DFT results

Pb2CGe [R3m, No. 160], -0.75% axial strain in the [0001] direction by DFT-PBEsol → average volume per atom 25 Å3/atom
Zn4Hg3CdSe8 [P3m1, No. 156] by r²SCAN+rVV10 → average volume per atom 26 Å3/atom
Au2MnCd [Fm-3m, No. 225] by DFT-PBEsol → average volume per atom 17 Å3/atom
In3PdIrTi3 [P-6, No. 174] by DFT (r2SCAN) → average volume per atom 18 Å3/atom
SrHfO3 (strontium hafnium oxide) [Cmcm, No. 63], -1% axial strain in the [100] direction by DFT-PBEsol → average volume per atom 21 Å3/atom
Re2Nb2S7Te [Pm, No. 6], +0.5% axial strain in the [010] direction by HSE06+D3 → average volume per atom 19 Å3/atom
Sc2Pb2O5 [C2/m, No. 12] by MACE-MPA-0 (machine-learned potential) → average volume per atom 16 Å3/atom
Co5Ge3 [Cmmm, No. 65] by DFT-PBEsol → average volume per atom 11 Å3/atom
In2TaNbO8 [P2] by OFR2 → average volume per atom 12 Å3/atom
SnNiCaGe2 [I4mm, No. 107] by SevenNet-l3i5 (machine-learned potential) → average volume per atom 21 Å3/atom
FeMo3 [Pm-3n, No. 223] by PET-OMat-S (machine-learned potential) → average volume per atom 15 Å3/atom
Bi4Hf5 [I4/m, No. 87], (001)-plane biaxial strain: -0.8% by DFT-PBEsol → average volume per atom 25 Å3/atom
MgCuMo2O8 [P2] by PET-OMat-S (machine-learned potential) → average volume per atom 11 Å3/atom
InY5N6 [P2/m, No. 10] by DFT-PBEsol → average volume per atom 14 Å3/atom
Sn5S2SeTe2 [R-3m, No. 166], external pressure of 8 GPa by SevenNet-0 (machine-learned potential) → average volume per atom 25 Å3/atom
Eu2H3Cl [P-3m1, No. 164] by DFT-PBEsol → average volume per atom 15 Å3/atom